Computed values

## RuPt (#166)
PET-OMat-S (machine-learned potential) results
volume per atom: 15 Å³ per atom

## H8CdCuO4Cl4 (P-1), N substituting for O (2-fold site), 1 in 8
DFT-r2SCAN results
computed max. energy gap near E_F: 2.233 eV
computed electronic gap between occupied and empty levels: 0.865 eV

## TaWMo2N4 (C2), neutral N vacancy (next to 3 Mo, 2 Ta and 1 W), 24-atom cell, from the pure elements
rev-vdW-DF2 results
remark: doubtful: it includes the strain energy of another functional's geometry
defect formation energy: 1.6 eV

## Au3Zn13 (#38), neutral N in an interstitial position, 32-atom cell
DFT (LDA) results
N(E) within ~0.4 eV of E_F: 0.260 states/eV per atom

## SnGeTe3 (P-31m)
BEEF-vdW results
formation energy per atom: -0.1 eV per atom

## HfSe (#109), (100)-oriented surface, 8.8 Å film
DFT-PBEsol results
surface energy: 1.6 J/m2

## NbMo2Se6 (#8)
optB88-vdW results
N(E) within ~0.4 eV of E_F: 0.418 states/eV per atom

## RhPdAgIn (F-43m), (110) surface, 4.5 Å film
DFT-r2SCAN results
electron work function: 4.6 eV

## Sn4Ge4AsO15 (#44)
HSE12 results
largest local magnetic moment (spin contribution): 0.474 Bohr magnetons

## MgBe3Ge4P8 (#5)
DFT (LDA) results
volume per atom: 18 Å³ per atom

## Ge (#139)
DFT-PBEsol results
largest normal-mode wavenumber at the simulation cell's Brillouin-zone center: 295.8 cm-1

## Fe3Al4 (#12), Sn incorporated on the Al sublattice (10-fold site), 8.33% Sn
DFT-PBEsol results
N(E) within ~0.4 eV of E_F: 0.649 states/eV per atom
spin polarization around the Fermi energy: -37.14 %
total spin magnetic moment of the cell: 14.46 Bohr magnetons
largest local magnetic moment (spin contribution): 1.964 Bohr magnetons

## TiNbAu (#129), neutral Nb antisite on the Ti site, 24-atom cell, from the pure elements
PET-OMat-S (machine-learned potential) results
defect formation energy: 0.5 eV

## La3Au2As4, thin film exposing the (010) face, about 8 Å thick (on the ordered crystal's own axes), with Sb for the outermost As
DFT-r2SCAN results
electron work function: 4.2 eV

## CoIn6 (#123), neutral missing In atom (site 3 of 3), 28-atom cell, In-rich
DFT-HSE06 results
remark: doubtful: it includes the strain energy of another functional's geometry
defect formation energy: 0.1 eV

## HfSn2S6 (#12), freestanding sheet, 1 layer
r²SCAN+D3(BJ) results
electron affinity: 5.5 eV